First-principles data

AuCu7 [Fm-3m] by MACE-MPA-0 (machine-learned potential) => shear modulus (Hill average) 47.24 GPa, Young's modulus (Hill average) 126.7 GPa, elastic constant C11 164.7 GPa, elastic constant C12 116.6 GPa, elastic constant C44 74.08 GPa, Poisson's ratio (Hill average) 0.341
Y3Ru2Zn4 [C2/m] by PET-OMat-S (machine-learned potential) => shear modulus (Hill average) 27.49 GPa, Young's modulus (Hill average) 73.28 GPa, Poisson's ratio (Hill average) 0.333, longitudinal speed of sound in a polycrystal 4.011 km/s, transverse speed of sound in a polycrystal 2.007 km/s, elastic Debye temperature 248.0 K
Ba3LiMg4 [P4/mmm] by PET-MAD-S 1.6 (machine-learned potential) => shear modulus (Hill average) 8.83 GPa, Young's modulus (Hill average) 22.22 GPa, elastic constant C11 20.46 GPa, elastic constant C12 8.17 GPa, elastic constant C13 15.87 GPa, elastic constant C33 28.83 GPa
Cs3Cu2I [P4/mmm] by MACE-MPA-0+D3(BJ) (machine-learned potential) => shear modulus (Hill average) 6.08 GPa, Young's modulus (Hill average) 15.41 GPa, elastic constant C11 21.39 GPa, elastic constant C12 6.88 GPa, elastic constant C13 4.10 GPa, elastic constant C33 26.76 GPa
Nb3SnC [Cmcm] by PET-MAD-S 1.6 (machine-learned potential) => shear modulus (Hill average) 66.62 GPa, Young's modulus (Hill average) 174.7 GPa, Poisson's ratio (Hill average) 0.311, longitudinal speed of sound in a polycrystal 5.409 km/s, transverse speed of sound in a polycrystal 2.832 km/s, elastic Debye temperature 371.4 K
Ti4CdAg [Pmmn] by MACE-MPA-0 (machine-learned potential) => shear modulus (Hill average) 33.13 GPa, Young's modulus (Hill average) 89.60 GPa, Poisson's ratio (Hill average) 0.352, longitudinal speed of sound in a polycrystal 4.764 km/s, transverse speed of sound in a polycrystal 2.275 km/s, elastic Debye temperature 291.7 K
Fe3Sn4 [C2/m] by PET-OMat-S (machine-learned potential) => shear modulus (Hill average) 49.08 GPa, Young's modulus (Hill average) 122.9 GPa, Poisson's ratio (Hill average) 0.253, longitudinal speed of sound in a polycrystal 4.274 km/s, transverse speed of sound in a polycrystal 2.459 km/s, elastic Debye temperature 305.9 K
La2Cu2ZnCd [P-3m1] by MACE-MPA-0 (machine-learned potential) => shear modulus (Hill average) 16.28 GPa, Young's modulus (Hill average) 44.10 GPa, elastic constant C11 85.49 GPa, elastic constant C12 54.58 GPa, elastic constant C13 37.59 GPa, elastic constant C33 51.94 GPa
Ta3NbW2Cu2 [Pmm2] by MACE-MPA-0 (machine-learned potential) => shear modulus (Hill average) 75.08 GPa, Young's modulus (Hill average) 201.2 GPa, Poisson's ratio (Hill average) 0.340, longitudinal speed of sound in a polycrystal 4.622 km/s, transverse speed of sound in a polycrystal 2.275 km/s, elastic Debye temperature 300.7 K
ZrNiAuSi2 [I-4m2] by SevenNet-0 (machine-learned potential) => shear modulus (Hill average) 21.38 GPa, Young's modulus (Hill average) 61.45 GPa, elastic constant C11 172.8 GPa, elastic constant C12 161.4 GPa, elastic constant C13 141.9 GPa, elastic constant C33 234.5 GPa
MgIn2S4 [R-3m] by rev-vdW-DF2 => shear modulus (Hill average) 16.73 GPa, Young's modulus (Hill average) 43.46 GPa, elastic constant C11 80.32 GPa, elastic constant C12 34.27 GPa, elastic constant C13 16.04 GPa
In4AlPSb4 [R3m] by PET-OMAD-S (machine-learned potential) => shear modulus (Hill average) 21.50 GPa, Young's modulus (Hill average) 55.92 GPa, elastic constant C11 78.66 GPa, elastic constant C12 30.85 GPa, elastic constant C13 28.87 GPa, elastic constant C33 86.34 GPa